DFT results

Formula & Space group & Theory & Calculated E$_{gap}$ [eV] \\
\hline
Sc$_{3}$Zr$_{2}$Co$_{2}$ & C2/m & PBEsol & 0.0 \\